Simulation summary

Calculations on an O atom (bonded to 3 In; 1.60 Å from the defect) at an O vacancy holding two H (charge +2; as one H on metal and a hydroxyl; the missing O was bonded to 2 In and 1 Zn; nearest metals Zn at 1.9 Å, In at 2.0 Å, In at 2.3 Å, In at 3.2 Å and In at 3.4 Å) in amorphous In-Zn mixed oxide with a molar In-to-Zn ratio of 1:1 with DFT-r2SCAN (remark: such values missed their lab check; a learned potential made the glass) yield an electric quadrupole coupling constant C_Q of the O-17 nucleus of 4.16 MHz and an electric field gradient asymmetry parameter of 0.38.